[GFN1-xTB (tight binding)] B6NP4As (space group P3m1): lowest zone-center optical phonon frequency (negative if imaginary) = 98.04 cm^-1
[OFR2] UFeS3 (space group Cmcm), ε_[001] = +0.8%, uniaxial: N(E) within ~0.2 eV of EF = 0.673 states/eV per atom, spin polarization near the Fermi level = 97.46 %, highest spin magnetic moment among all atomic sites = 1.902 μB
[r2SCAN] Ni5Co2Sn (space group I4/mmm) (remark: doubtful: it includes the strain energy of another functional's geometry): formation energy from the elements = 0.0 eV/atom
[MS0] BaAgCuSb2 (space group P4/nmm): mean atomic volume = 25 Å3/atom